crystal; symmetry; case; method; result; experiment
otavite (CdCO₃); R3̄c; -; GW (G0W0@r2SCAN); calculated band gap 5.65 eV; -
tetragonal BeMoO₄; I4̄; -; r2SCAN+rVV10; "density 2.76 g/cm³; energy above competing phases 58 meV/atom; cohesive energy 5.89 eV/atom"; -
tetragonal Ta₂O₅; I4̄m2; -; r²SCAN; "shear modulus 71 GPa; Young's modulus 190 GPa"; Ta2O5 (phase not stated): shear modulus = 58 GPa (effective C44 of textured sputtered film, surface acoustic waves), Young's modulus = 140 GPa (deposited film)
(114)-oriented tetragonal Mn₃Co₄Si surface; I4/mmm; -; r²SCAN; work function 4.50 eV; -
Mo7Si16PO48; P1; -; r2SCAN+U; "shear modulus 69 GPa; Young's modulus 173 GPa"; -
calcite-type GaBO₃; R3̄c; fluorine substitutional on oxygen; the study of a defect in HSE06 (with r2SCAN's lattice and size correction); "defect's donor level by HSE06, below the conduction-band bottom 0.31 eV; defect's acceptor level by HSE06, above the valence-band top 5.94 eV; defect's deepest level by HSE06, from the nearer band edge 0.31 eV"; -
(221)-oriented orthorhombic Li₂C₂ surface; Cmce; -; r²SCAN; surface energy 0.48 J/m²; -
(001)-oriented triclinic SrCuGaTeO₆ surface; P1̄; -; r2SCAN+U; surface energy 0.31 J/m²; -